Calculated properties

Within DFT (PBEsol), Hg3BeTe4 (R3m) is found to have a C<sub>44</sub> of 15.10 GPa, a Hill-averaged Poisson ratio of 0.342, a longitudinal acoustic velocity (polycrystalline average) of 2.973 km/s, a shear sound speed (polycrystalline) of 1.456 km/s and a Debye temperature (elastic) of 154.3 K. Within r²SCAN+D3(BJ), CS<sub>2</sub> (carbon disulfide) (#136) ((001) biaxial strain, ε<sub>∥</sub> = +2.25%, ε<sub>⊥</sub> = 0) (remark: doubtful) is found to have a hole effective mass (harmonic mean over directions) of 1.104 m₀. PdNiGe<sub>2</sub> (#99) was studied in DFT (LDA) (remark: doubtful: it includes the strain energy of another functional's geometry), where its E<sub>form</sub> equals -0.32 eV per atom. PdCoNi<sub>2</sub>Si<sub>8</sub> (#166) (P = 6 GPa) was studied in hybrid DFT (HSE06), where its average volume per atom equals 13.0 A^3/atom.